Simulation summary

The (111̄) surface of monoclinic WSi₂O₆ [C2/c] (O-terminated, with Si beneath) was studied in r2SCAN+U, where its out-of-plane displacement of outer oxygen atoms (positive away from the slab centre) equals -0.20 Å.

Mo vacancy in MoO3 [Pna21] was studied in r2SCAN with HSE06 band edges (remark: further charges may be stable), where its ε(2+/+) − Ev equals 1.26 eV, its Ec − ε(2+/+) equals 1.81 eV, its ε(+/0) − Ev equals 1.34 eV, its Ec − ε(+/0) equals 1.74 eV, its ε(0/2−) − Ev equals 1.47 eV and its Ec − ε(0/2−) equals 1.61 eV.

Within r2SCAN+rVV10, the (001) surface of orthorhombic HgTlAsS₃ [Cmce] (Tl-terminated, with AsS₂ beneath) is found to have a half the trace of the surface stress tensor (tensile positive) of 0.0 N/m.

The Al self-interstitial in orthorhombic Al₂Ba₃F₁₂ [Pnnm] (in the growth that favours it most) was studied in r2SCAN with HSE06 band edges, where its formation energy E_f of the defect with charge -3 for a Fermi level at the top of the valence band equals 29.58 eV.